Crystal, Symmetry, Case, Method, Result
NbAs, I41md, +2% biaxial strain in the (110) plane, DFT-r2SCAN, lowest ω_opt(Γ) (< 0 if imaginary) 141.7 cm^-1
Hf2Co, I4/mcm, -, DFT-r2SCAN, lowest ω_opt(Γ) (< 0 if imaginary) 75.41 cm^-1
beta-TiBr3, "P63/mcm, #193", under 3 GPa pressure, rVV10, lowest ω_opt(Γ) (< 0 if imaginary) 77.62 cm^-1
Sn3S5Se, P31m, -0.75% biaxial strain in the (0001) plane, HSE06+D3(BJ), lowest ω_opt(Γ) (< 0 if imaginary) 67.75 cm^-1
Cu2CdSnSTe3, Cm, at 2 GPa, DFT-PBEsol, lowest ω_opt(Γ) (< 0 if imaginary) 39.85 cm^-1
monoclinic Ag4ZrTe3S, "Cm, #8", keeping the Ag4TiTe3S lattice, DFT-PBEsol, lowest ω_opt(Γ) (< 0 if imaginary) 30.00 cm^-1
AuCuHgGeS4, I-4, on the lattice of AuCuHgSiS4, PET-OMAD-S (machine-learned potential), lowest ω_opt(Γ) (< 0 if imaginary) -27.75 cm^-1
Be2Si2N3Sb, C2, -, DFT-PBEsol, lowest ω_opt(Γ) (< 0 if imaginary) 128.2 cm^-1; one-third of the trace of the high-frequency dielectric tensor 7.019; directionally averaged long-wavelength refractive index 2.649
cubic VPt3, "Pm-3m, #221", "ε_[111] = +2%, uniaxial", MEAM (force field), lowest ω_opt(Γ) (< 0 if imaginary) 121.0 cm^-1
MgY3S, Pm-3m, -, DFT-r2SCAN, lowest ω_opt(Γ) (< 0 if imaginary) 99.61 cm^-1
KHClI, Pm, -, DFT-HSE06, lowest ω_opt(Γ) (< 0 if imaginary) 44.85 cm^-1
orthorhombic LaGeN2F, "Cmcm, #63", "ε_[100] = -1.6%, uniaxial", PET-OMat-S (machine-learned potential), lowest ω_opt(Γ) (< 0 if imaginary) 64.03 cm^-1